Calculated properties

Compound  Symmetry  measured  Method  Real part of the refractive index  Optical birefringence
GaVO4  P-1  -  r2SCAN, of the electrons alone, at long wavelengths  2.486  0.219
CaDyTiNbO<sub>4</sub>N<sub>2</sub>  Pc  -  r2SCAN, of the electrons alone, at long wavelengths  2.669  0.526
CaGa3AlThN6  P1  -  PBEsol, of the electrons alone, at long wavelengths  2.512  0.052
Gd<sub>2</sub>CuTiO<sub>6</sub>  P2<sub>1</sub>/m  -  HSE06, on the structure from r2SCAN+U, of the electrons alone, at long wavelengths  2.202  0.074
Cs<sub>2</sub>Er<sub>2</sub>WO<sub>4</sub>(AsO<sub>4</sub>)<sub>2</sub>  P2<sub>1</sub>2<sub>1</sub>2<sub>1</sub>  -  PBE0, of the electrons alone, at long wavelengths  1.662  0.004
CrTiNbO<sub>6</sub>  P3  -  PBEsol+U, of the electrons alone, at long wavelengths  2.790  0.005
Gd<sub>8</sub>W<sub>9</sub>Mo<sub>3</sub>O<sub>48</sub>  R3  -  HSE06, of the electrons alone, at long wavelengths  1.581  0.001
CrVO<sub>4</sub>  Imma  -  HSE06, on the structure from r2SCAN+U, of the electrons alone, at long wavelengths  2.424  0.455
Ga2AlAs3  C2  -  HSEsol, of the electrons alone, at long wavelengths  3.130  0.004
Zr<sub>3</sub>TaO<sub>3</sub>NS<sub>4</sub>  P2<sub>1</sub>  -  r2SCAN, of the electrons alone, at long wavelengths  2.807  0.085
Fr<sub>2</sub>Mg<sub>2</sub>(SO<sub>4</sub>)<sub>3</sub>  P2<sub>1</sub>3  -  HSE06, of the electrons alone, at long wavelengths  1.595  0.000
Ta2V4O9  P321  -  HSE06, on the structure from r2SCAN+U, of the electrons alone, at long wavelengths  2.464  0.035
Ir<sub>5</sub>Ta<sub>9</sub>O<sub>30</sub>  C2  -  r2SCANh, of the electrons alone, at long wavelengths  2.482  0.254
Ca<sub>4</sub>CrIrV<sub>2</sub>O<sub>12</sub>  P-1  -  HSE06, on the structure from r2SCAN+U, of the electrons alone, at long wavelengths  2.828  0.111
CsReO<sub>4</sub>  Cmc2<sub>1</sub>  -  PBE0, of the electrons alone, at long wavelengths  1.527  0.010
BaB2O4  R3c  refractive index = 1.67 (single crystal), size of the birefringence = 0.118 (beta)  HSE06, of the electrons alone, at long wavelengths  1.607  0.117